First-principles data

| Compound | Space group | Case | Method | Result | experiment |
|---|---|---|---|---|---|
| AgO | P42/mmc | - | LDA | computed bandgap energy 0.00 eV | AgO (monoclinic, P21/c): band gap 0.7 eV |
| Al4GaInN6 | P3m1, No. 156 | - | SevenNet-0 (machine-learned potential) | isotropic shear modulus μ (Hill approximation) 90.37 GPa; Hill Young's modulus E_H 233.1 GPa; elastic tensor component C11 311.2 GPa; elastic tensor component C12 132.8 GPa; elastic tensor component C13 109.5 GPa; elastic tensor component C33 336.6 GPa | - |
| B1 NSc | - | same cell size and shape as HfN | PBEsol | average nearest-neighbour interatomic distance 2.248 angstrom; mean distance between the scandium site and the 6 closest atoms 2.248 angstrom | - |
| MoN6Ti5 | C2/m, No. 12 | - | PBEsol | density of states within about 0.4 eV of the Fermi energy 0.438 states/eV per atom | - |